When Rh migration by the vacancy mechanism in NbN in P-6m2 (on Nb's site, paired with a vacancy of Nb) is calculated with PBEsol on r2SCAN geometries (remark: not checked against measurements), the solute–vacancy binding energy (positive = attractive) is 0.92 eV. When vacancy-assisted Ta migration in AlSc in Pm-3m, #221 (on Al's site, paired with a vacancy of Al) is calculated with optB86b-vdW on r2SCAN geometries (remark: not checked against measurements), the solute–vacancy binding energy (positive = attractive) is -0.14 eV. When Cu migration by the vacancy mechanism in Ni3Si in Pm-3m (on Ni's site, paired with a vacancy of Ni) is calculated with RPBE on r2SCAN geometries (remark: not checked against measurements), the solute–vacancy binding energy (positive = attractive) is 0.07 eV. We ran r2SCAN on vacancy-assisted Co migration in Mo3Si in Pm-3n, #223 (on Mo's site, paired with a vacancy of Mo) (remark: not checked against measurements) and found that its solute–vacancy binding energy (positive = attractive) is 0.20 eV. When vacancy-assisted Zn migration in Pd2Si in P-62m, #189 (on Pd's site, paired with a vacancy of Pd) is calculated with PBEsol on r2SCAN geometries (remark: not checked against measurements), the solute–vacancy binding energy (positive = attractive) is 0.08 eV. When vacancy-assisted Zn migration in CW2 in P-31m, #162 (on W's site, paired with a vacancy of W) is calculated with PBEsol on r2SCAN geometries (remark: not checked against measurements), the solute–vacancy binding energy (positive = attractive) is 0.09 eV. We ran PBEsol on r2SCAN geometries on vacancy-assisted Ta migration in Si2Zr in Cmcm, #63 (on Zr's site, paired with a vacancy of Zr, axes c < a < b) (remark: not checked against measurements) and found that its solute–vacancy binding energy (positive = attractive) is 0.27 eV. We ran PBEsol on r2SCAN geometries on Sb migration by the vacancy mechanism in NiSi2 in Fm-3m (on Si's site, paired with a vacancy of Si) (remark: not checked against measurements) and found that its solute–vacancy binding energy (positive = attractive) is 0.73 eV. We ran r2SCAN on vacancy-assisted Ir migration in AlRu in Pm-3m, #221 (on Ru's site, paired with a vacancy of Ru) (remark: not checked against measurements) and found that its solute–vacancy binding energy (positive = attractive) is 0.04 eV. We ran r2SCAN on vacancy-assisted Ag migration in Si2Ti in Cmcm, #63 (on Ti's site, paired with a vacancy of Ti, axes a < c < b) (remark: not checked against measurements) and found that its solute–vacancy binding energy (positive = attractive) is 0.28 eV. When Sn migration by the vacancy mechanism in RhSi in Pnma (on Si's site, paired with a vacancy of Si, axes b < a < c) is calculated with r2SCAN (remark: not checked against measurements), the solute–vacancy binding energy (positive = attractive) is 0.34 eV. We ran r2SCAN on vacancy-assisted Sb migration in CNb in Fm-3m, #225 (on Nb's site, paired with a vacancy of Nb) (remark: not checked against measurements) and found that its solute–vacancy binding energy (positive = attractive) is 0.09 eV. We ran RPBE on r2SCAN geometries on Sc migration by the vacancy mechanism in TiN in Fm-3m (on Ti's site, paired with a vacancy of Ti) (remark: not checked against measurements) and found that its solute–vacancy binding energy (positive = attractive) is 0.02 eV. We ran optB86b-vdW on r2SCAN geometries on vacancy-assisted Os migration in CoSi2 in Fm-3m, #225 (on Co's site, paired with a vacancy of Co) (remark: not checked against measurements; the host rearranges differently round the pair and the lone vacancy) and found that its solute–vacancy binding energy (positive = attractive) is 0.14 eV. When vacancy-assisted Sb migration in RuTi in Pm-3m, #221 (on Ru's site, paired with a vacancy of Ru) is calculated with r2SCAN (remark: not checked against measurements; a structure wasn't relaxed in its final electronic state), the solute–vacancy binding energy (positive = attractive) is 0.40 eV. When Mo migration by the vacancy mechanism in Ni2Si in Pnma (on Ni's site, paired with a vacancy of Ni, axes b < a < c) is calculated with PBEsol on r2SCAN geometries (remark: not checked against measurements), the solute–vacancy binding energy (positive = attractive) is 0.17 eV. We ran r2SCAN on Pt migration by the vacancy mechanism in RuSi in Pm-3m (on Ru's site, paired with a vacancy of Ru) (remark: not checked against measurements; may not be converged with the cell's size) and found that its solute–vacancy binding energy (positive = attractive) is 0.44 eV. When Ru migration by the vacancy mechanism in TaB2 in P6/mmm (on Ta's site, paired with a vacancy of Ta) is calculated with PBEsol on r2SCAN geometries (remark: not checked against measurements), the solute–vacancy binding energy (positive = attractive) is -0.02 eV. When vacancy-assisted Ge migration in Si2W in I4/mmm, #139 (on Si's site, paired with a vacancy of Si) is calculated with RPBE on r2SCAN geometries (remark: not checked against measurements; may not be converged with the cell's size), the solute–vacancy binding energy (positive = attractive) is 0.20 eV. When vacancy-assisted Ag migration in Al3Nb in I4/mmm, #139 (on Al's site, paired with a vacancy of Al) is calculated with RPBE on r2SCAN geometries (remark: not checked against measurements), the solute–vacancy binding energy (positive = attractive) is -0.16 eV. When vacancy-assisted Mn migration in CHf in Fm-3m, #225 (on C's site, paired with a vacancy of C) is calculated with r2SCAN (remark: not checked against measurements), the solute–vacancy binding energy (positive = attractive) is 0.22 eV. We ran optB86b-vdW on r2SCAN geometries on Ti-vacancy-assisted migration of Ti-site Be in CNTi2 in I4_1/amd, #141 (an ordered alloy) (remark: not checked against measurements) and found that its solute–vacancy binding energy (positive = attractive) is 0.03 eV. We ran PBEsol on r2SCAN geometries on vacancy-assisted Rh migration in NTi2 in P4_2/mnm, #136 (on Ti's site, paired with a vacancy of Ti) (remark: not checked against measurements) and found that its solute–vacancy binding energy (positive = attractive) is 0.55 eV. When vacancy-assisted Mg migration in AlRh in Pm-3m, #221 (on Al's site, paired with a vacancy of Al) is calculated with RPBE on r2SCAN geometries (remark: not checked against measurements), the solute–vacancy binding energy (positive = attractive) is -0.08 eV. We ran RPBE on r2SCAN geometries on vacancy-assisted Os migration in MoN in Pnma, #62 (on Mo's site, paired with a vacancy of Mo, axes b < c < a) (remark: not checked against measurements; the perfect host can distort, which makes this less sure) and found that its solute–vacancy binding energy (positive = attractive) is 0.35 eV. When vacancy-assisted Mn migration in B2Nb in P6/mmm, #191 (on Nb's site, paired with a vacancy of Nb) is calculated with PBEsol on r2SCAN geometries (remark: not checked against measurements), the solute–vacancy binding energy (positive = attractive) is -0.01 eV. We ran PBEsol on r2SCAN geometries on vacancy-assisted Os migration in AlCV2 in P6_3/mmc, #194 (on Al's site, paired with a vacancy of Al) (remark: not checked against measurements) and found that its solute–vacancy binding energy (positive = attractive) is -0.03 eV. When vacancy-assisted Rh migration in CTi in Fm-3m, #225 (on C's site, paired with a vacancy of C) is calculated with optB86b-vdW on r2SCAN geometries (remark: not checked against measurements), the solute–vacancy binding energy (positive = attractive) is 0.47 eV. When vacancy-assisted Cr migration in B2Hf in P6/mmm, #191 (on Hf's site, paired with a vacancy of Hf) is calculated with PBEsol on r2SCAN geometries (remark: not checked against measurements; may not be converged with the cell's size), the solute–vacancy binding energy (positive = attractive) is 0.33 eV. When vacancy-assisted Mo migration in AlCTa2 in P6_3/mmc, #194 (on Al's site, paired with a vacancy of Al) is calculated with optB86b-vdW on r2SCAN geometries (remark: not checked against measurements), the solute–vacancy binding energy (positive = attractive) is -0.03 eV. We ran RPBE on r2SCAN geometries on vacancy-assisted Zn migration in Al3Ru2 in I4/mmm, #139 (on Ru's site, paired with a vacancy of Ru) (remark: not checked against measurements) and found that its solute–vacancy binding energy (positive = attractive) is 0.36 eV. We ran optB86b-vdW on r2SCAN geometries on vacancy-assisted Pd migration in Si2Ta in P6_222, #180 (on Ta's site, paired with a vacancy of Ta) (remark: not checked against measurements) and found that its solute–vacancy binding energy (positive = attractive) is 0.14 eV.